1. clean Si(100)-p(2×2) with buckled dimers, C atom (bonded to 3 H and N; C-N 1.46 Å) of intact adsorbed HfCp(NMe2)3, coverage = 0.85/nm2: r²SCAN ΔSCF on r²SCAN+rVV10 geometries (remark: not checked against measurements; partly dissociated, with a bond stretched by over 18%) core-level C 1s binding-energy shift (relative to C bonded to 3 H and N in gaseous HfCp(NMe2)3) -0.16 eV, initial-state part of the C 1s shift (relative to C bonded to 3 H and N in gaseous HfCp(NMe2)3) 1.39 eV, final-state (screening) part of the C 1s shift (relative to C bonded to 3 H and N in gaseous HfCp(NMe2)3) -1.55 eV
2. substitutional CH on the S site in freestanding single-layer 1T-HfS2: dielectric-dependent range-separated hybrid r²SCAN (remark: such values missed their lab check) transition level above valence band (+1/-1) 1.21 eV, transition level below conduction band (+1/-1) 1.85 eV, transition level relative to the vacuum level (+1/-1) -6.29 eV
3. amorphous InGaZnO4 (cooled at 270 K/ps), O atom (of a hydroxyl; neighbours Zn at 2.00 Å (which has 4 O), In at 2.16 Å (5 O), In at 2.60 Å (6 O); H at 0.977 Å; 0.98 Å from the defect) at interstitial H (charge +1; as a hydroxyl; nearest metals Zn at 2.3 Å, In at 2.5 Å, Zn at 2.8 Å, In at 2.9 Å and Zn at 3.1 Å), 1 eV broadening, energy scale calibrated to ZnO's measured peak: r²SCAN with half a core hole (remark: such values missed their lab check; a learned potential made the glass) onset of the O K-edge absorption (where the cross-section reaches 0.25 Mb) 533.34 eV, centroid of the O K-edge absorption (over 528 to 548 eV) 539.80 eV, peak energy of the O K-edge absorption (1st of 2 peaks) 537.0 eV, peak energy of the O K-edge absorption (2nd of 2 peaks) 540.3 eV
4. the reaction CH3O* → HCHO* + H* on Al-terminated γ-TiAl(110): rev-vdW-DF2 (remark: not checked against measurements) reaction energy (each species adsorbed separately) -0.17 eV
5. gaseous CrOBr3, name: tribromooxochromium: ωB97M-V without VV10//ωB97X-D3(BJ) (remark: not checked against measurements) mean static electronic polarizability 16.1 Å³
6. amorphous Al2O3 with 7.2 OH per nm², H2 adsorbed on a full inhibitor layer of 1,2,4-triazole (bound by triazole + OH* → C2H2N3* + H2O; 2.7 per nm²), 1.11 nm² cell: r²SCAN+rVV10 (remark: one patch of a glass that a learned potential made; the slab has a lower form) shortest distance from the molecule's H to the surface's N 2.43 Å, net Bader charge of the adsorbed molecule -0.01 e
7. wurtzite ZnO alloyed with Li and B at 16.7% and 16.7% of the cation sites, respectively, cell and ions relaxed to zero stress, one Zn32Li8B8O48 SQS cell, single ferroelectric domain: HSE (remark: not checked against measurements) elastic constant C11 158 GPa, elastic constant C12 74 GPa, elastic constant C13 67 GPa, elastic constant C33 146 GPa, elastic constant C44 40 GPa
8. the aqueous equilibrium [HfCl(OH)(H2O)6]²⁺ + Cl⁻ + H⁺ ⇌ [HfCl2(H2O)5]²⁺ + 2 H2O: ωB97M-V/SMD//B3LYP-D4 with no outer waters and a literature proton hydration energy (remark: not checked against measurements, and ωB97M-V/SMD's mean absolute error on binding constants is 8.1 log units) log10 of the equilibrium constant at 25 °C -0.1, standard Gibbs energy of reaction at 25 °C 0.8 kJ/mol